Simulation summary

Q: What does PET-OMAD-S (machine-learned potential) give for GeSi2O6 [C222] (-1.5% uniaxial strain along [001])?
A: The V/N is 14.6 Å3/atom.

Q: What does PET-OMat-S (machine-learned potential) give for AsMoPW [Pmm2, orthorhombic] (+1.5% uniaxial strain along [010])?
A: The V/N is 15.5 Å3/atom.